Computed values

crystal  symmetry  case  method  lasting local moment by DMFT [μB]  instantaneous local moment by DMFT [μB]
BaTcO3  #221  double counting: following, bands: r2scan, kelvin: 600  r²SCAN+DMFT at 600 K, paramagnetic  2.49  2.74